According to HSE06@PBE, monoclinic Hf2N2O in #12 (+2% biaxial strain in the (001) plane) has a computed band gap of 3.25 eV. According to AM05, Zr2GeC MAX phase has a computed band gap of 0.00 eV. At the B1WC level, triclinic SnPbTe2 in #2 (P-1 order) shows a computed band gap of 0.69 eV. At the LDA level, Au2CuIn2 in C2/m shows a computed band gap of 0.00 eV.